RPBE on rescaled r2SCAN geometries gives an unsupported 0.75-nm-thick nanosheet with (001) faces, made of titanium monosilicide (Pnma) (thickness 12 atomic layers, two mixed Si/Ti surfaces, each cut 1.13 Å above the underlying Si/Ti layer) (remark: this method missed its lab check on elements' work functions) a WF of 3.77 eV.